PBEsol+DMFT predicts that a neutral Ba monovacancy (V_Ba) (site 2 of 2) in LiBa3Ru2O9 (P-3m1) (calculated in a cell of 30 atoms) has a largest lasting moment of a d shell in the paramagnet of 1.492 μB and a largest instantaneous moment of a d shell of 2.135 μB. PBEsol+DMFT gives Nb2O3 (niobium sesquioxide) (C2/c) a largest lasting moment of a d shell in the paramagnet of 0.069 μB and a largest instantaneous moment of a d shell of 1.507 μB. PBEsol+DMFT predicts that a Ti-for-Fe substitution (Ti_Fe) in FeSn2 (iron distannide) (I4/mcm) (25% Ti-doped) (remark: not the ground state) has a largest lasting moment of a d shell in the paramagnet of 1.944 μB and a largest instantaneous moment of a d shell of 2.326 μB. PBEsol+DMFT gives a neutral Cu-on-Hf antisite in Hf2FeCu (Fm-3m) (32-atom cell) a largest lasting moment of a d shell in the paramagnet of 0.416 μB and a largest instantaneous moment of a d shell of 1.777 μB. PBEsol+DMFT gives CoC4N2H8O4 (C2/m) a largest lasting moment of a d shell in the paramagnet of 2.867 μB and a largest instantaneous moment of a d shell of 2.893 μB. PBEsol+DMFT gives a neutral F monovacancy (V_F) (site 2 of 5) in NaZr2TiF11 (C2/m) (calculated in a cell of 30 atoms) a largest lasting moment of a d shell in the paramagnet of 1.963 μB and a largest instantaneous moment of a d shell of 2.038 μB. PBEsol+DMFT predicts that a neutral P-on-Mn antisite in BaMnRhP2 (I-4m2) (25-atom cell) has a largest lasting moment of a d shell in the paramagnet of 0.499 μB and a largest instantaneous moment of a d shell of 2.022 μB. PBEsol+DMFT gives Sc substituting for Ta (site 2 of 4) in Ta8RuAlC6 (P-6m2) (12.5% Sc) a largest lasting moment of a d shell in the paramagnet of 0.085 μB and a largest instantaneous moment of a d shell of 1.542 μB.